First-principles data

crystal, symmetry, theory, VB1–VB2 splitting [eV]
C18H16ClNO, "P21, no. 4", r²SCAN+rVV10, 0.00
Sr3SeO6, "Cc, no. 9", r2SCAN, 0.00